Compound	Space group	System	Functional	Result
ordered Cu3Ta0.5Nb0.5S4	No. 115	-	DFT-HSE06	net magnetization 0.00 μB/atom
CoTi3S6	R-3	-	DFT-r2SCAN	bulk modulus K 71 GPa
Sn2GaLiSe6	No. 9	-	HSEsol	cell volume per atom 29.1 Å^3/atom
Mn2Pd3	I4/mmm	-	DFT-r2SCAN	heat of formation -0.48 eV atom⁻¹
Ba2TeF2	No. 164	wavelength: 193, thickness: 2000, diameter: 80, bias: 5, gap: HSE06, bands: semilocal	AMSET (on r2SCAN's bands)	μe in the photodiode 8.1 cm² V⁻¹ s⁻¹; μp in the photodiode 4.8 cm² V⁻¹ s⁻¹
Sr2Si	No. 62	-	AMSET (on r2SCAN's bands)	μe in the photodiode 147.0 cm² V⁻¹ s⁻¹; μp in the photodiode 31.9 cm² V⁻¹ s⁻¹
Ba2GeTe2Se2	P21/m	-	r2SCAN+rVV10	crystal density 5.30 g/cm3; energy above the lowest-energy combination of other phases 76 meV per atom; cohesive energy Ec 4.08 eV atom⁻¹
Ta4GaTe4Se4	No. 216	(100) surface plane	r2SCAN+rVV10	surface energy per unit area 0.42 J m⁻²